Calculated properties

formula & symmetry & case & theory & remark & result \\
\hline
bulk solid ScF3 & Pm-3m & etch reaction ScF3(s) + 3 Hdmae(g) → Sc(dmae)3(g) + 3 HF(g) (dmae = 2-dimethylaminoethoxide) & HSE06-D3(BJ)//r²SCAN+rVV10 & only r2SCAN+rVV10 has a lab check's verdict & overall reaction energy, normalized per atom removed 3.64 eV \\
hydroxylated monoclinic HfO2(001), with 7.6 bridging OH per nm² & - & surface Hf atom (bonded to 6 O, and to O of the adsorbate; 1.1 Å below the adsorbate-free surface's top heavy atom) beside intact adsorbed MoO2Cl2, coverage 0.95 per nm² & PBEsol ΔSCF on r²SCAN+rVV10 geometries & its lab check passed, but had no case like this; its calibration, in a metal, may not carry over; less sure for a transition metal in a compound & Hf 4f7/2 binding energy (referenced to the vacuum level of the adsorbate-free surface, calibrated to one measured line) 21.36 eV \\
N-covered Rh(111) at a coverage of 8.0 N atoms/nm², starting from the clean surface & - & reaction NH3(g) → N(surface) + 3/2 H2(g), 0.75 nm² supercell & rev-vdW-DF2//r²SCAN+rVV10 & r2SCAN+rVV10 missed its lab check; r2SCAN+rVV10's magnetism here may be an artefact & integral reaction energy at this coverage, averaged from zero coverage 0.84 eV \\
amorphous Pd80Si20 with one added Ta atom & - & seeded in the largest open-volume sites and relaxed, site-averaged & PBEsol on r²SCAN geometries & not checked against measurements; a learned potential made the glass; other atoms move most in some hops & E_sol at the saddle point of the easiest hop, referenced to bulk Ta 0.61 eV \\
amorphous oxide of Ga and Zn in the atomic ratio 1:1 & - & Ga atom (bonded to 4 O; 2.93 Å from the defect) at an O vacancy (charge 0; the missing O was bonded to 2 Ga and 1 Zn; nearest metals Ga at 1.7 Å, Zn at 1.9 Å, Ga at 2.9 Å, Ga at 3.0 Å and Ga at 3.6 Å) & r²SCAN & such values missed their lab check; a learned potential made the glass; includes a lasting rearrangement of the glass & nuclear quadrupole coupling constant C_Q of ⁷¹Ga 16.0 MHz; EFG asymmetry parameter η 0.26 \\
W self-diffusion along the coherent interface of W(001) with TiN(001) & - & surface cell ratio 1:1, misorientation 0°, ε1 = 5.9% and ε2 = 5.9% in TiN & r²SCAN & this method missed its lab check; an idealized interface & diffusion barrier of the W vacancy along [010] 2.58 eV; diffusion barrier of the W vacancy along [-100] 2.58 eV; W self-interstitial migration energy along [010] 1.36 eV; W self-interstitial migration energy along [-100] 1.36 eV \\
4H-SiC & P63mc & Mg on Si's site next to interstitial O, 4H polytype, charge -1, Cs symmetry & RPBE at r²SCAN's lattice & - & O–C bond length at the defect 1.366 angstrom \\
Al on Si's site near the interface of pseudomorphic Si0.75Ge0.25 on Si(001) & - & in Si0.75Ge0.25, 2.1 Å from interface 1, bonded to 4 Si atoms & r²SCAN & one site in one model; shallow levels aren't counted & stable charge state for EF from EV to EC in Si0.75Ge0.25 -1 e \\